First-principles data

[r2SCAN] SrGaB2S6 (space group R-3): energy of formation = -0.78 eV per atom
[PET-OMat-S (machine-learned potential)] AuCu4Sn intermetallic (space group F-43m): energy of formation = -0.01 eV per atom
[r2SCAN] BaLaCa2Pt intermetallic (space group P4/mmm): energy of formation = -0.51 eV per atom
[r2SCAN] scandium tungsten boride (Sc2WB6) (space group P6/mmm): energy of formation = -0.82 eV per atom